DFT results

Compound  Symmetry  System  Theory  Remark  Highest Γ-point phonon frequency [cm-1]
Ca2LaTaO6  R-3  at 10 GPa  GGA-PBEsol  without LO-TO splitting  806
BeZn3Se4  Pm  +1.6% (010) biaxial strain  r²SCAN  without LO-TO splitting  450
AcCuTeO6  P312  -  SevenNet-l3i5+D3(BJ) (machine-learned potential)  without LO-TO splitting  664
W3Rh  Fm-3m  -  HISS  without LO-TO splitting  195